We ran r2SCAN on Si replacing Ni at the Σ9 (221) symmetric tilt boundary about [1-10] in CsCl-type NiAl (energetically preferred site, 0.74 nm² of boundary area per solute atom) and found that its solute-to-nearest-Ni distance for the Si solute is 2.26 Å, its solute-to-nearest-Al distance for the Si solute is 2.52 Å, its Bader charge of the Si solute is -1.23 e and its Voronoi volume VV of solute Si is 12.6 Å³.